compound; symmetry; functional; centroid of the Ag-projected phonon DOS [cm-1]; centroid of the Al-projected phonon DOS [cm-1]; centroid of the B-projected phonon DOS [cm-1]; centroid of the S-projected phonon DOS [cm-1]
Ag2AlBS4; I-4; DFT (r2SCAN); 72; 326; 555; 281